Calculated properties

The band of the O-H stretch of OH bonded to Si (one mode per cell) at the reacting site after the step O-HfCl3* + H2O2 → O-HfCl2(OOH)* + HCl (earlier: HfCl4 binds at O-H and loses Cl as HCl) on α-cristobalite SiO2(101) with 4.9 single silanols per nm² (1.6 nm² cell) was studied in rev-vdW-DF2 (remark: the product may have lower forms), where its average length of the stretching bonds equals 0.974 Å.
Within r2SCAN+rVV10//rev-vdW-DF2, CO2 adsorbed on Ru(10-15) with a precoverage of 8.9 CO nm⁻² (1.35 nm² cell) (remark: the same calculation in rev-vdW-DF2 missed its lab check on clean surfaces; the layer rearranges into a higher form than its reference, and a lower one may exist; the search may have missed a lower arrangement of the layer) is found to have an adsorption energy (negative values indicate binding) of -0.74 eV and an E_ads − E_ads(clean surface), positive if weaker of 0.74 eV.
Sn substituting for Al at the Σ3 (111)[1-10] symmetric tilt grain boundary in CsCl-type RuAl (1.62 solute atoms per nm²) was studied in LAK + Landauer transport (remark: the same calculation in r2SCAN missed its lab check on pure metals' clean boundaries; may not be converged), where its RA_doped − RA_clean equals -0.2 fΩ m², its area-normalized resistance equals 1.32 fΩ m², its average reflection probability R equals 64.7 % and its Landauer conductance divided by cross-sectional area equals 0.4890 ×10¹⁵ S/m².
Within HSE06, an O vacancy with added 2 F near the interface of SiO2 on Si0.75Ge0.25(001) strained to Si (0.4 Å into the amorphous SiO2 from interface 1) (remark: one site in one model; not checked against measurements) is found to have an E_bind(2 F) referenced to free atoms, positive for binding, q = +2 for both initial and final states of 11.26 eV, an E_bind(2 F) referenced to free atoms, positive for binding, q = 0 for both initial and final states of 9.84 eV, a binding energy w.r.t. 2 gas-phase F atoms (positive when bound), Fermi level at the valence band edge of Si0.75Ge0.25 of 9.84 eV, an Eb relative to 2 isolated F atoms (Eb > 0 if bound), EF at midgap of Si0.75Ge0.25 of 9.84 eV and a binding energy of 2 F atoms with respect to free atoms, positive for bound, Fermi level at the Si0.75Ge0.25 conduction-band edge of 9.84 eV.
gaseous V(NtBu)Cl3 (name: (tert-butylimido)trichlorovanadium) was studied in B2GP-PLYP-D3(BJ)//ωB97X-D3(BJ) (remark: not checked against measurements), where its VEA equals 1.34 eV.
the product complex of the gas-phase protolysis InCp + HBr → InBr + CpH (singlet) was studied in r2SCAN-D4//ωB97X-D3(BJ) (remark: not checked against measurements), where its 298 K enthalpy referenced to the isolated reactants equals -71.2 kJ/mol.
(Mg, Hf)-codoped wurtzite AlN (12.5% and 12.5% of cation sites, respectively) with the dopants ordered into continuous columns parallel to c (stress-free, Al36Mg6Hf6N48 cell, uniform polarization reversal through the layered hexagonal structure) was studied in PBEsol (remark: the same calculation in r2SCAN+rVV10 missed its lab check; real films switch at far lower fields), where its intrinsic coercive field from max. dE/dP along the path, forward switching equals 17.7 MV/cm and its Ec,int from the path's maximum slope, backward direction equals 17.0 MV/cm.
Within B2GP-PLYP-D3(BJ)//ωB97X-D3(BJ), the gas-phase dissociation AlMe2(iPr-amd) → AlMe2 + iPr-amd (iPr-amd: N,N'-diisopropylacetamidinato) (remark: not checked against measurements) is found to have a D_0 of 5.36 eV.
The Si_{Al} defect in luzonite Ga0.75Al0.25As (an ordered alloy, with the pure elements as reservoirs) was studied in rev-vdW-DF2 with HSE06 band edges (remark: not checked against measurements), where its formation energy with the Fermi level at midgap equals 1.19 eV and its defect charge state q (EF at midgap) equals 1 e.
The Ge_{B} defect in zincblende boron arsenide (net spin 0 μB at charge +1 and 1 μB at charge 0) was studied in DD-r2SCAN, where its (0/+) donor level above the valence band equals 1.80 eV and its (0/+) donor level below the conduction band equals 0.08 eV.
Within RPBE//r2SCAN+rVV10, the etch step (*Ge)2GeF2 + F(g) → (*Ge)GeF3 + *Ge• (F• breaking the Ge-Ge back bond; once the site has reacted with 1 HF) on Ge(100)-(2×1) passivated with one H per dimer atom (two per dimer) (1.28 nm² cell) (remark: r2SCAN+rVV10 missed its lab check on barriers; a barrierless path may exist; its electronic state is in doubt; semilocal DFT tends to lower or remove radicals' barriers; the saddle covers only part of the step; the saddle may be that of another motion) is found to have a reaction barrier with respect to the path's starting point of 0.14 eV, a TS energy relative to separated reactants of -2.69 eV and a reverse reaction barrier with an intermediate as the initial state of 0.51 eV.
the reaction Hdmap* → dmap* + H* on Al/Cu-terminated η2-CuAl(001) (axes b < c < a) (Hdmap: 1-dimethylamino-2-propanol, dmap: 1-dimethylamino-2-propoxide) was studied in harmonic transition-state theory on RPBE//rev-vdW-DF2, where its decadic logarithm of the forward rate coefficient in s⁻¹ at 200 °C equals 9.8, its decadic logarithm of the forward rate coefficient in s⁻¹ at 300 °C equals 10.4, its decadic logarithm of the forward rate coefficient in s⁻¹ at 400 °C equals 10.7, its log10 kb (s⁻¹ per site, unit coverages) at 300 °C equals 1.1 and its log10 of the reactive sticking probability at 300 °C equals -6.7.